Simulation summary

r2SCAN+rVV10 gives the etch step (*N)3SiF + HF(g) → (*N)2SiF2 + *NH (HF breaking the Si-N back bond, with a neighbouring group of the surface as the proton's relay) on amorphous Si₃N₄ slab bearing 4.3 NH₂ and 4.3 NH per square nanometer of surface (at the Si atom initially bonded to one F (1.60 Å) and three N (1.73, 1.76, 1.78 Å), 1.78 Å bond cleaved, 1.16 nm² surface cell) (remark: this method missed its lab check on barriers; a higher saddle may lie on the way; its edge-sharing tetrahedra may be unusually reactive; one patch of a glass that a learned potential made; one site of one small amorphous model; the surface is metastable, as it has a lower form) a forward barrier from the adsorbed state of 1.48 eV, a ΔE‡ measured from the separated reactants of 0.62 eV and a backward activation energy E_a,b of 2.70 eV.

r2SCAN+rVV10 gives the ligand transfer F* + SiFCl3 → Cl* + SiF2Cl2, which hands Cl to a top Zn atom (originally bonded to 4 F and 1 O) on fluorinated wurtzite ZnO(101̄0) with 11.9 F/nm² (1.34 nm^2 surface supercell) (remark: this method missed its lab check on barriers; the surface is metastable, as it has a lower form) an activation energy E_a, referenced to the adsorbed state of 0.46 eV, an energy of the TS referenced to the separated reactants of -0.09 eV, a transition-state energy relative to the adsorbed products of 1.53 eV and an overall energy barrier, desorption included (largest energy rise from any state to any later state) of 0.53 eV.

rev-vdW-DF2//r2SCAN+rVV10 gives the reaction Zr-O-H* + ZrCl4 → Zr-O-ZrCl3* + HCl (next cycle's ligand exchange; following O-H* + ZrCl4 → O-ZrCl3* + HCl and then O-ZrCl3* + H2O → O-ZrCl2(OH)* + HCl and then O-ZrCl2(OH)* + H2O → O-ZrCl(OH)2* + HCl and then O-ZrCl(OH)2* + H2O → O-Zr(OH)3* + HCl; the grafted Zr is bonded to one O and one OH of the surface) on α-cristobalite SiO₂(101) with a single-silanol surface concentration of 4.9 × 10¹⁴ cm⁻² (slab area 1.63 nm² per cell) (remark: r2SCAN+rVV10 missed its lab check on barriers; a lower path may exist) a forward barrier from the adsorbed state of 1.01 eV, an E(TS) − E(separated reactants) of -0.66 eV, a reverse energy barrier from the product state before desorption of 0.02 eV and an overall activation energy (maximum energy increase from any state to any later state, including desorption) of 1.30 eV.

r2SCAN+rVV10 predicts that the reaction O-H* + Al(iPr)3 → O-Al(iPr)2* + C3H8 (first ligand exchange) on hydroxylated α-Al₂O₃ (0001) with a bridging OH density of 15.3 nm⁻² (slab area 1.37 nm² per cell) (remark: this method missed its lab check on barriers; the saddle covers only part of the step) has a forward barrier from the adsorbed state of 0.75 eV, an E(TS) − E(separated reactants) of -0.94 eV, a reverse energy barrier from the product state before desorption of 2.31 eV and an overall activation energy (maximum energy increase from any state to any later state, including desorption) of 0.75 eV.

HSE06-D3(BJ)//r2SCAN+rVV10 gives the reaction Si-H* + MgCp2 → Si-C5H5* + MgH(C5H5) (ligand's swap with surface hydrogen) on 2×1-reconstructed Si(100) surface with each dimer atom capped by a single hydrogen atom (slab area 1.18 nm² per cell) (remark: not checked against measurements) a forward barrier from the adsorbed state of 1.57 eV, an E(TS) − E(separated reactants) of 0.95 eV, a reverse energy barrier from the product state before desorption of 0.26 eV and an overall activation energy (maximum energy increase from any state to any later state, including desorption) of 1.66 eV.

r2SCAN+rVV10 predicts that the etch step *GeF + HCl(g) → *GeF-Cl + H (on 1 O) (HCl splitting its H-Cl bond) on fluorinated rutile GeO₂(110) (5.6 nm⁻² terminal F, 5.6 nm⁻² bridging F) (supercell cross-section 1.07 nm²) (remark: not checked against measurements; other bonds change too; sensitive to the slab's thickness) has a forward barrier from the adsorbed state of 2.62 eV, a ΔE‡ measured from the separated reactants of 2.35 eV and a backward activation energy E_a,b of 0.81 eV.

r2SCAN+rVV10 predicts that the etch step (*Ge)2(*GeH)GeF + HF(g) → (*Ge)2GeF2 + *GeH2 (HF breaking the Ge-Ge dimer bond) on Ge(100)-(2×1), with one H on each dimer atom (1.28 nm² cell) (remark: this method missed its lab check on barriers) has a forward barrier from the adsorbed state of 1.47 eV.

RPBE//r2SCAN+rVV10 predicts that the etch step *Ga + *OH + HF(g) + NH3(g) → *Ga-F + H2O(g) + NH3(g) (HF turning OH into H2O, with NH3 as the proton's relay) on (101̄0) surface of GaN with one OH bonded to each outermost gallium atom and one H to each outermost nitrogen atom (supercell cross-section 0.99 nm²) (remark: not checked against measurements; a higher saddle may lie on the way; the saddle covers only a later part of the step) has a reaction barrier relative to the initial structure of the pathway of 0.55 eV, a ΔE‡ measured from the separated reactants of -0.17 eV and an overall activation energy (maximum energy rise from any state to any later state, desorption included) of 0.55 eV.

HSE06-D3(BJ)//r2SCAN+rVV10 gives the reaction Mg (adatom) + Ga (top layer) → Mg (top layer) + Ga (adatom) (an adatom's exchange into the top layer) on clean GaSb(110) (1.58 nm² cell) (remark: not checked against measurements) an activation barrier, largest rise from a minimum to a saddle of 0.78 eV and a back-reaction barrier (largest minimum-to-saddle climb) of 0.64 eV.

RPBE//r2SCAN+rVV10 predicts that the reaction H(g) + Cl* → HCl(g) (abstraction by a radical) at a surface Si atom on otherwise H-passivated 3C-SiC(001)-2×1 (H bonded to a neighbouring Si, A = 1.52 nm² per cell) (remark: r2SCAN+rVV10 missed its lab check on barriers) has an E_a (relative to the adsorbed state) of 0.27 eV, an apparent barrier referenced to separated reactants of 0.31 eV, an energy barrier of the reverse surface reaction, from adsorbed products of 0.79 eV and an overall activation energy, largest rise from any state to a later one, with desorption included of 0.31 eV.

rev-vdW-DF2//r2SCAN+rVV10 gives the reaction SiH2Cl* → SiH2* + Cl* (decomposition of an adsorbed fragment; the group's Cl moves to a surface Ge atom that is three or more bonds from its site, and its Si atom bonds to a surface Ge atom that is two bonds from its site) at the two atoms of one dimer (Ge-SiH2Cl and Ge-Cl) on otherwise clean Si(001)-2×1, with its top layer of Ge (2.36 nm² cell) (remark: r2SCAN+rVV10 missed its lab check on barriers; the reference surface relaxed to a lower form) an activation energy E_a of 0.70 eV and a ΔE‡_rev of 0.25 eV.

rev-vdW-DF2 on r2SCAN+rVV10 geometries gives the reaction Ti-O + CH3OH → Ti-OCH3 + H-O of one molecule with one Ti-O bond in amorphous TiO2 (at one 1.95 Å bond picked as typical, with the attacked Ti bonded to 6 O, and the leaving O to 3 Ti at angles of 107° and 135° to the bond) (remark: barely checked against measurements; a learned potential made the glass; other bonds change too; probably about 0.2 eV too low, to judge by coupled cluster on molecules; the search is unsure in glasses with a metal; includes the molecule's move from another atom, where it may react more easily; the attacked bond doesn't fully break; a higher saddle may lie on the way) an activation energy relative to the molecule's lowest-energy state next to the bond of 0.88 eV.

HSE06-D3(BJ)//r2SCAN+rVV10 gives the ligand transfer F* + Zn(CH3)2 → CH3* + ZnF(CH3), which hands CH3 to a top Hf atom (originally bonded to 6 F) on HfF₄(100) (1.52 nm^2 surface supercell) (remark: r2SCAN+rVV10 missed its lab check on barriers; the saddle covers only part of the step; the saddle may be that of another motion) an activation energy E_a, referenced to the adsorbed state of 0.20 eV, an energy of the TS referenced to the separated reactants of -0.58 eV, a transition-state energy relative to the adsorbed products of 0.17 eV and an overall energy barrier, desorption included (largest energy rise from any state to any later state) of 1.90 eV.

ωB97M-V//r2SCAN+rVV10 predicts that the ligand transfer F* + HBr → Br* + HF, which hands Br to a top Sc atom (originally bonded to 5 F) on ScF₃(100) at its fivefold site (1.62 nm^2 surface supercell) (remark: r2SCAN+rVV10 missed its lab check on barriers; a higher saddle may lie on the way; a lower path may exist; the saddle covers only a later part of the step; the saddle may be that of another motion) has an E_TS − E_IS of 0.56 eV and an energy of the TS referenced to the separated reactants of -0.34 eV.

rev-vdW-DF2//r2SCAN+rVV10 gives the etch step (*C)2CF2 + H(g) → (*C)CHF2 + *C• (H• breaking the C-C back bond; once the site has reacted with 1 F2) on F-terminated diamond(100)-(2×1) with one F per dimer atom (1.01 nm^2 surface supercell) (remark: r2SCAN+rVV10 missed its lab check on barriers; semilocal DFT tends to lower or remove radicals' barriers) an activation energy E_a, referenced to the adsorbed state of 1.35 eV, an energy of the TS referenced to the separated reactants of 1.30 eV, an activation barrier in the reverse direction of 3.35 eV and an effective barrier, defined as the largest rise from any state to a later state of 1.35 eV.

r2SCAN+rVV10 predicts that the etch step *ReBr3 + *Br → ReBr4(g) (the Re is an adatom, and takes Br from the terrace) on Re(0001) with 3.8×10¹⁴ cm⁻² Br adsorbed on the terrace (1.05 nm^2 surface supercell) (remark: not checked against measurements; a structure isn't fully relaxed; other bonds change too) has an energy barrier of 0.33 eV.